Simulation summary

Q: What does HSE give for rhombohedral Al1 Ga1 Li2 O4 [No. 166]?
A: The net magnetization is 0.00 μB per atom.

Q: What does r²SCAN give for the (110) surface of Zr2ON2 [Ibca]?
A: The E_surf is 1.64 J m-2.

Task: estimate the r²SCAN result for orthorhombic LaYO3 [No. 62].
Answer: elastic shear modulus 65 GPa and elastic modulus 170 GPa

Q: What does HSE give for tetragonal Hf1 O4 Th1 [No. 88]?
A: The theoretical E_gap is 6.54 eV.